DFT results

| Compound | Case | Theory | Remark | Change from the bulk in the spacing between cation layers 1 and 2 (counted from the surface, mean of both faces) [%] | Change from the bulk in the spacing between cation layers 2 and 3 (counted from the surface, mean of both faces) [%] | Change from the bulk in the spacing between cation layers 3 and 4 (counted from the surface, mean of both faces) [%] |
|---|---|---|---|---|---|---|
| slab model of the monoclinic HfO2 (100) surface (P21/c, free-standing, 6 cation layers) | each face losing 1 O per 27 Å² and gaining 2 Cl for every O lost | r²SCAN+rVV10 | not checked against measurements | 4.1 | -0.1 | 0.0 |